4H-silicon carbide, iron replacing silicon, polytype 4H, Si h-site, defect charge -1, spin 2S = 5, no carrier-phonon scattering, N$_{def}$ = 1×10²⁰ cm⁻³, orientational average by PBEsol (partly with r²SCAN force constants) + T-matrix and Boltzmann transport (remark: the same calculation in r2SCAN missed its lab check on dopants that give free carriers; the defect's scattering is probably a little low; leaves out scattering by the defect's spin or reorientation) → lattice thermal conductivity at 200 K 388 W/(m K), lattice thermal conductivity at 400 K 154 W/(m K), lattice thermal conductivity at 600 K 102 W/(m K)
c-boron nitride, arsenic replacing nitrogen, N$_{defect}$ = 1E+20 cm-3, zero defect charge by PBEsol (partly with r²SCAN force constants) + T-matrix and Boltzmann transport (remark: the same calculation in r2SCAN missed its lab check) → lattice thermal conductivity at 200 K 533 W/(m K), lattice thermal conductivity at 400 K 304 W/(m K), lattice thermal conductivity at 600 K 256 W/(m K)
corundum (alumina), gallium replacing aluminum, 1E20 defects/cm3 of charge -2, Ga relaxes away from the ideal site, no phonon scattering by carriers, direction-averaged by r²SCAN + T-matrix and Boltzmann transport (remark: this method missed its lab check on dopants that give free carriers; the defect's scattering is probably a little low; may not be converged in the phonon mesh) → lattice thermal conductivity at 200 K 42.3 W/(m K), lattice thermal conductivity at 400 K 20.2 W/(m K), lattice thermal conductivity at 600 K 14.1 W/(m K)
C (carbon) (Fd$\bar{3}$m), boron at a substitutional site, neutral charge state, 1 unpaired electron, defect concentration 1 × 10²⁰ cm⁻³ by r²SCAN + T-matrix and Boltzmann transport (remark: this method missed its lab check; leaves out scattering by the defect's spin or reorientation; the change in the bonds probably reaches beyond the atoms calculated; rough, as its electronic state depends on the k-points; the force constants are rough; sensitive to a small gap between the defect's levels) → lattice thermal conductivity at 200 K 2450 W/(m K), lattice thermal conductivity at 400 K 968 W/(m K), lattice thermal conductivity at 600 K 691 W/(m K)